Calculations on NaCa2Cu3Sb3 in Pnma with r²SCAN yield an atomic volume of 21.8 A^3/atom.
Calculations on LaN in Cmcm with r²SCAN (remark: without LO-TO splitting) yield a highest optical phonon frequency at Γ of 419 cm-1.
With r²SCAN, we obtain for YCoAl2 in Cmcm a ρ of 4.75 g/cm3, an energy above the convex hull of competing phases of 15 meV/atom, an E_coh of 4.50 eV atom⁻¹ and an electronic density of states at the Fermi level N(E_F) of 0.73 per eV per atom.
With r²SCAN, we obtain for CaMg2Pt2 in P4/mmm a net magnetic moment μ of 0.00 μ_B/atom.
With HSE, we obtain for MgGaI3 in R-3 a computed min. direct gap of 3.33 eV.
Calculations on MgBe2B2C in I4/mmm with r²SCAN yield a ΔE_f of 0.09 eV atom⁻¹.
With HSE, we obtain for delafossite CuRhO2 a net magnetic moment μ of 0.00 μ_B/atom.
Calculations on Ca3PN in R-3c with a symmetry test for piezoelectricity yield a highest shear piezoelectric constant d of any crystal cut of 0.0 pC/N.
Calculations on 2H-MoSe2 with r²SCAN yield a ρ of 6.47 g/cm3, an energy above the convex hull of competing phases of -243 meV/atom and an E_coh of 4.31 eV atom⁻¹. Measurements on MoSe2 (P63/mmc) find a density of 6.9 g/cm³ (hexagonal, 298 K) and a cohesive energy of 4.55 eV per atom (heats of formation).
With r2SCAN+rVV10, we obtain for RbTa2O2Cl4 in Pmm2 an atomic volume of 22.1 A^3/atom.
With Boltzmann equation in PET-MAD, on a structure that the potential relaxed and DFT didn't, we obtain for CsK2InP2 in C2/m (temperature: 300) a mean lattice thermal conductivity κ_L at 300 K (BTE, machine learning potential) of 0.84 W/m-K, a maximum directional lattice thermal conductivity κ_lat at T = 300 K (BTE with MLIP force constants) of 1.05 W/m-K, a smallest eigenvalue of κ_lat (ML potential, phonon BTE, T = 300 K) of 0.68 W/m-K, a κ_ph anisotropy ratio (max/min, 300 K, MLFF + BTE) of 1.53, an average isotopically pure lattice thermal conductivity at 300 K (BTE, machine-learning potential) of 0.84 W/m-K and a phonon ⟨Γ/ω⟩ at 300 K (MLIP, BTE) of 3.7 %.
With r²SCAN, we obtain for Ba2AuCdPb6 in Cm an atomic volume of 32.9 A^3/atom.